Calculated properties

crystal, space group, functional, remark, formation energy [eV/atom], observed
GaB4AsSb4, R3m, GGA-PBEsol, -, 0.26, -
ordered AlAs0.25Sb0.75, "R3m, #160", GGA-PBEsol, -, -0.16, -
Ir10CuPd, "P-6m2, #187", MACE-MPA-0 (machine-learned potential), -, 0.09, -
Ga3Al2P4Bi, R3m, optPBE-vdW, -, -0.38, -
Hf6SiGe5, C2, SevenNet-l3i5 (machine-learned potential), -, -0.68, -
Ti4Ru3, "R-3, #148", PET-OMat-S (machine-learned potential), -, -0.63, -
FeMgIn3, "Pm-3m, #221", r²SCAN, not the ground state; doubtful, 0.35, -
W2VS4Te2, P3m1, r2SCAN+D3(BJ), -, -0.69, -
Pd2Sn, "P6_3/mmc, #194", AM05, -, -0.56, -
Cs2PuO2Cl4, "C2/m, #12", SevenNet-0 (machine-learned potential), -, -2.18, -
BaHTeI, "P6_3mc, #186", HSE06, -, -1.18, -
Cs2Li4ReO6, "P-3m1, #164", r²SCAN, -, -1.82, -
Ca2Al2S5, "P-3m1, #164", rSCAN, doubtful: it includes the strain energy of another functional's geometry, -1.74, -
CdSiP2, "I-42d, #122", LDA, doubtful: it includes the strain energy of another functional's geometry, -0.20, "formation enthalpy = -108.8 kJ/mol, or -0.2819 eV/atom"
Cu2CdGeTe4, "Ama2, #40", AM05, doubtful: it includes the strain energy of another functional's geometry, 0.02, -
ordered Ta0.5Nb0.5AsP, "Pm, #6", r²SCAN, -, -0.66, -
Al4N3As, "Cm, #8", SCAN, doubtful: it includes the strain energy of another functional's geometry, -1.03, -
Zn7Se6Te, "R3m, #160", r²SCAN, -, -0.79, -
AgAuGa2O4, C2, r2SCAN+D3(BJ), -, -1.13, -
Mg3GeS2Se2, Cmmm, HSE06, doubtful: it includes the strain energy of another functional's geometry, -1.10, -
CsCl-type ZnZr, -, PET-OMat-S (machine-learned potential), -, -0.29, -
Cs2SnI6, "Fm-3m, #225", r²SCAN, -, -1.24, -
Ta7Ge, "Pm-3, #200", PET-OMat-S (machine-learned potential), -, -0.06, -
Fr2NiF6, "Fm-3m, #225", HSE06, -, -2.30, -
Sc5Hf3O8, "R-3m, #166", r²SCAN, -, -2.78, -
Hf2Rh2Zn, "Immm, #71", SOGGA, -, -0.65, -
SrTi2HfO6, P4/mmm, LDA, -, -3.27, -
Lu3NbO7, "Pnma, #62", r²SCAN, -, -3.58, -
C3H12AlN, R3m, r2SCAN+rVV10, -, -0.15, -
Fe6BSi2, P-62m, LDA, doubtful: it includes the strain energy of another functional's geometry, -0.39, -
LuVF6, "Fm-3m, #225", GGA-PBEsol, -, -3.38, -
ZrSnSSe3, "Cm, #8", HSE06, doubtful: it includes the strain energy of another functional's geometry, -0.92, -